Computed values

Q: What does r2SCAN+rVV10 give for F6Li2Si (P-31m)?
A: The mean electron effective mass is 0.69 electron masses.

Q: What does AM05 give for Be4Se3O (Amm2)?
A: The mean electron effective mass is 0.37 electron masses.

Q: What does hybrid DFT (HSE06) give for As2Cd2PSbSn2 (C2)?
A: The mean electron effective mass is 0.03 electron masses.

Q: What does MGGAC give for AcCsSeTe (R3m)?
A: The mean electron effective mass is 0.60 electron masses.

Task: estimate the hybrid DFT (HSE06) result for LaSnSbS6 (P312).
Answer: mean electron effective mass 0.67 electron masses

Q: What does DFT (r2SCAN) give for CsO2Y (R-3m)?
A: The mean electron effective mass is 0.47 electron masses.

Task: estimate the SCAN result for Al2InLi3Te6 (I-4).
Answer: mean electron effective mass 0.68 electron masses

Q: What does TASK give for IK2O6Y (Fm-3m)?
A: The mean electron effective mass is 0.54 electron masses.

Task: estimate the DFT (r2SCAN) result for Cd5S3SeTe (R3m) (remark: doubtful: the gap is so narrow that the bands may be inverted).
Answer: mean electron effective mass 0.11 electron masses

Task: estimate the DFT (r2SCAN) result for AsBa (P-6m2).
Answer: mean electron effective mass 0.20 electron masses

Q: What does DFT (r2SCAN) give for CsIrSe2 (P-3m1)?
A: The mean electron effective mass is 0.43 electron masses.

Task: estimate the r2SCAN+D3(BJ)-ATM result for Al2Ba2MoO9Sr (P-3m1).
Answer: mean electron effective mass 1.30 electron masses

Task: estimate the MVS result for Ag2HgGeS2Se2 (Fmm2).
Answer: mean electron effective mass 0.15 electron masses

Task: estimate the r2SCAN+D3(BJ) result for Sr4TeSe3 (P4/mmm) (remark: doubtful).
Answer: mean electron effective mass 0.36 electron masses

Q: What does PBEsol+D3(BJ) give for CsKRb2Mg4Sb4 (I4mm)?
A: The mean electron effective mass is 0.25 electron masses.

Q: What does optB88-vdW+U give for Co4Sb3AsS4 (P1)?
A: The mean electron effective mass is 1.91 electron masses.

Task: estimate the DFT-PBEsol result for As2Ba2OSr2 (I4/mmm).
Answer: mean electron effective mass 0.17 electron masses

Q: What does HSE03 give for HfSnGe2O8 (Cm)?
A: The mean electron effective mass is 0.37 electron masses.

Q: What does TASK give for AuKSe (Pnma)?
A: The mean electron effective mass is 0.53 electron masses.

Task: estimate the hybrid DFT (HSE06) result for Au2S3Si (Cc).
Answer: mean electron effective mass 0.44 electron masses

Q: What does DFT (r2SCAN) give for HgPb3STe3 (R3m)?
A: The mean electron effective mass is 0.44 electron masses.

Task: estimate the DFT-PBEsol result for S6SnTi2 (P-3m1) (remark: doubtful: the gap is so narrow that the bands may be inverted).
Answer: mean electron effective mass 0.67 electron masses

Task: estimate the SOGGA11 result for Au2Cs3KP2 (Pm).
Answer: mean electron effective mass 0.44 electron masses

Q: What does rSCAN give for BaSSrTe (R3m)?
A: The mean electron effective mass is 0.41 electron masses.

Task: estimate the optB88-vdW result for Pb4SSe2Te (R3m) (remark: doubtful).
Answer: mean electron effective mass 0.14 electron masses

Q: What does rMS-RPBEl give for MoN2F4 (P-1) (remark: doubtful)?
A: The mean electron effective mass is 5.67 electron masses.

Q: What does DFT (LDA) give for RbCuAg2TeSe (Cm)?
A: The mean electron effective mass is 0.45 electron masses.

Q: What does hybrid DFT (HSE06) give for ZnIn3AsTe4 (P1)?
A: The mean electron effective mass is 0.11 electron masses.

Task: estimate the hybrid DFT (HSE06) result for B2BrCa4ClO6 (P3m1).
Answer: mean electron effective mass 0.51 electron masses

Task: estimate the WC result for AsBeNa (P-6m2) (remark: doubtful).
Answer: mean electron effective mass 0.38 electron masses

Task: estimate the optB88-vdW result for Ag4TiTe4 (I-42m).
Answer: mean electron effective mass 1.19 electron masses

Q: What does SCAN+rVV10 give for HgS2SeZn2 (Imm2)?
A: The mean electron effective mass is 0.11 electron masses.